Simulation summary

We ran r²SCAN+rVV10 on K2Nb3Br9 (space group C2/m) and found that its mean Bader charge (K) is 0.85 e, its mean Bader charge (Nb) is 1.24 e and its mean Bader charge (Br) is -0.60 e. We ran DFT (r2SCAN) on MnNiAu (space group Imm2) and found that its mean Bader charge (Mn) is 0.84 e, its mean Bader charge (Ni) is -0.11 e and its mean Bader charge (Au) is -0.73 e. When YAuIn (space group P63/mmc) is calculated with DFT (r2SCAN), the mean Bader charge (Y) is 1.71 e, the mean Bader charge (Au) is -1.48 e and the mean Bader charge (In) is -0.23 e. When Pa2BeB10 (space group Pbam) is calculated with DFT (r2SCAN), the mean Bader charge (Pa) is 1.96 e, the mean Bader charge (Be) is 1.57 e and the mean Bader charge (B) is -0.55 e. When Fe3GaN (space group R-3m) is calculated with DFT (r2SCAN), the mean Bader charge (Fe) is 0.52 e, the mean Bader charge (Ga) is -0.08 e and the mean Bader charge (N) is -1.49 e. We ran DFT (r2SCAN) on CsNi2S3 (space group P-3m1) and found that its mean Bader charge (Cs) is 0.81 e, its mean Bader charge (Ni) is 0.58 e and its mean Bader charge (S) is -0.65 e. When V5Ir4Pd (space group P4/mmm) is calculated with DFT (r2SCAN), the mean Bader charge (V) is 1.14 e, the mean Bader charge (Ir) is -1.19 e and the mean Bader charge (Pd) is -0.93 e. We ran DFT (r2SCAN) on BaCuAmS3 (space group Cmcm) and found that its mean Bader charge (Ba) is 1.49 e, its mean Bader charge (Cu) is 0.43 e, its mean Bader charge (Am) is 1.69 e and its mean Bader charge (S) is -1.21 e. When La3Bi2Se (space group Immm) is calculated with r²SCAN+rVV10, the mean Bader charge (La) is 1.55 e, the mean Bader charge (Bi) is -1.61 e and the mean Bader charge (Se) is -1.45 e. When Hf3Cu4Zn2 (space group C2/m) is calculated with DFT (r2SCAN), the mean Bader charge (Hf) is 1.34 e, the mean Bader charge (Cu) is -0.75 e and the mean Bader charge (Zn) is -0.51 e. We ran DFT (r2SCAN) on YIr3Si7 (space group R-3c) and found that its mean Bader charge (Y) is 1.84 e, its mean Bader charge (Ir) is -1.86 e and its mean Bader charge (Si) is 0.54 e. We ran DFT (r2SCAN) on Ba2LuO3Br (space group P4/nmm) and found that its mean Bader charge (Ba) is 1.53 e, its mean Bader charge (Lu) is 2.09 e, its mean Bader charge (O) is -1.45 e and its mean Bader charge (Br) is -0.79 e. We ran DFT (r2SCAN) on TmNiAl2 (space group Cmcm) and found that its mean Bader charge (Tm) is 1.48 e, its mean Bader charge (Ni) is -3.16 e and its mean Bader charge (Al) is 0.84 e. We ran DFT (r2SCAN) on PtCu5Zn6 (space group Immm) and found that its mean Bader charge (Pt) is -1.01 e, its mean Bader charge (Cu) is -0.11 e and its mean Bader charge (Zn) is 0.26 e. When NaCuTeSe3 (space group P21/m) is calculated with r²SCAN+rVV10, the mean Bader charge (Na) is 0.86 e, the mean Bader charge (Cu) is 0.32 e, the mean Bader charge (Te) is 0.92 e and the mean Bader charge (Se) is -0.70 e. When VWPt2 (space group Cmmm) is calculated with DFT (r2SCAN), the mean Bader charge (V) is 1.12 e, the mean Bader charge (W) is 0.78 e and the mean Bader charge (Pt) is -0.95 e. When KLuTa6Cl18 (space group R3) is calculated with DFT (r2SCAN), the mean Bader charge (K) is 0.90 e, the mean Bader charge (Lu) is 2.16 e, the mean Bader charge (Ta) is 1.44 e and the mean Bader charge (Cl) is -0.65 e. When MoCrSi4 (space group C2/m) is calculated with DFT (r2SCAN), the mean Bader charge (Mo) is 0.11 e, the mean Bader charge (Cr) is 0.42 e and the mean Bader charge (Si) is -0.13 e. When La5RuTe2 (space group Pbam) is calculated with r²SCAN+rVV10, the mean Bader charge (La) is 1.02 e, the mean Bader charge (Ru) is -2.09 e and the mean Bader charge (Te) is -1.51 e. We ran r²SCAN+rVV10 on Sr6Te5 (space group C2/m) and found that its mean Bader charge (Sr) is 1.41 e and its mean Bader charge (Te) is -1.52 e. We ran DFT (r2SCAN) on VMoGaC (space group P-6m2) and found that its mean Bader charge (V) is 1.22 e, its mean Bader charge (Mo) is 0.83 e, its mean Bader charge (Ga) is -0.43 e and its mean Bader charge (C) is -1.62 e. We ran DFT (r2SCAN) on Li2Si3O7 (space group Pbcm) and found that its mean Bader charge (Li) is 0.90 e, its mean Bader charge (Si) is 3.35 e and its mean Bader charge (O) is -1.69 e. We ran DFT (r2SCAN) on Ca4ZnGa (space group P4/mmm) and found that its mean Bader charge (Ca) is 1.15 e, its mean Bader charge (Zn) is -2.45 e and its mean Bader charge (Ga) is -2.14 e. When CsNa2VO4 (space group I-42m) is calculated with DFT (r2SCAN), the mean Bader charge (Cs) is 0.83 e, the mean Bader charge (Na) is 0.89 e, the mean Bader charge (V) is 2.23 e and the mean Bader charge (O) is -1.21 e. We ran DFT (r2SCAN) on K6PtF12 (space group R-3) and found that its mean Bader charge (K) is 0.90 e, its mean Bader charge (Pt) is 2.02 e and its mean Bader charge (F) is -0.62 e. We ran DFT (r2SCAN) on mooihoekite (Cu9Fe9S16) and found that its mean Bader charge (Cu) is 0.58 e, its mean Bader charge (Fe) is 1.05 e and its mean Bader charge (S) is -0.91 e. When cubic Laves phase HoPt2 is calculated with DFT (r2SCAN), the mean Bader charge (Ho) is 1.67 e and the mean Bader charge (Pt) is -0.83 e. We ran DFT (r2SCAN) on Ag4Te2Se (space group C2/m) and found that its mean Bader charge (Ag) is 0.24 e, its mean Bader charge (Te) is -0.15 e and its mean Bader charge (Se) is -0.65 e. We ran DFT (r2SCAN) on WN2 (space group Fd-3m) and found that its mean Bader charge (W) is 2.64 e and its mean Bader charge (N) is -1.32 e. We ran DFT (r2SCAN) on Y3Ag2Ge4 (space group C2/m) and found that its mean Bader charge (Y) is 1.70 e, its mean Bader charge (Ag) is -0.71 e and its mean Bader charge (Ge) is -0.92 e. When SrAl2Te4 (space group Cccm) is calculated with r²SCAN+rVV10, the mean Bader charge (Sr) is 1.53 e, the mean Bader charge (Al) is 2.00 e and the mean Bader charge (Te) is -1.38 e. When Ag3Au4Ga (space group Immm) is calculated with DFT (r2SCAN), the mean Bader charge (Ag) is 0.13 e, the mean Bader charge (Au) is -0.25 e and the mean Bader charge (Ga) is 0.60 e.